DFT results

With r2SCAN+rVV10, we obtain for LiAcMo6Se6S2 (space group P-1) an atomic volume of 20.2 Å^3/atom.
Calculations on rosiaite-type NiSb2O6 (space group P-31m) with r2SCAN+U yield an atomic volume of 11.4 Å^3/atom.
Calculations on La3Ni2RuAl3 (space group P-62m, #189) with r2SCAN meta-GGA yield an atomic volume of 20.4 Å^3/atom.
With r2SCAN meta-GGA, we obtain for Mg13Al16 (space group I-43m, #217) an atomic volume of 19.2 Å^3/atom.
Calculations on LaYO2(O2) (space group P21/m, #11) with r2SCAN+rVV10 yield an atomic volume of 13.9 Å^3/atom.
With r2SCAN meta-GGA, we obtain for Ta2Co2GeSi (space group I-42d, #122) an atomic volume of 14.8 Å^3/atom.
With HSE06+D3, we obtain for Cs8Li4Ga3AlAs8 (space group C2, #5) an atomic volume of 26.8 Å^3/atom.
Calculations on Ta15Se28 (space group P321) with r2SCAN+rVV10 yield an atomic volume of 22.2 Å^3/atom.
Calculations on ThMnCo4 (space group F-43m) with r2SCAN meta-GGA yield an atomic volume of 14.5 Å^3/atom.
Calculations on Ti4P2N3 (space group P63/mmc) with r2SCAN meta-GGA yield an atomic volume of 11.5 Å^3/atom.
With r2SCAN meta-GGA, we obtain for Ta4Pt4C3 (space group P-3m1, #164) (no spin) an atomic volume of 13.7 Å^3/atom.
With r2SCAN meta-GGA, we obtain for SrCa2Ru2Al2B (space group P4/mmm) an atomic volume of 23.9 Å^3/atom.